| crystal | symmetry | case | method | result | measured |
|---|---|---|---|---|---|
| ordered Sn0.5Ge0.5Se2 | C2/m | +0.75% biaxial strain in the (100) plane | N12-SX | calculated VBM–CBM gap 0.87 eV | - |
| CsCl-type CsI | Pm-3m | at 1 GPa | DFT-r2SCAN | bulk modulus K 17 GPa | CsI (CsCl structure, Pm-3m) at ambient pressure: bulk modulus 12.9 GPa (298 K, from single-crystal elastic constants) |
| AlTa4Si | I422 | - | DFT (LDA) | density of states within about 0.4 eV of the Fermi energy 0.612 states/eV per atom | - |
| HfTiNbN3 | I4mm | - | DFT-r2SCAN | volume per atom 10.8 Å^3/atom | - |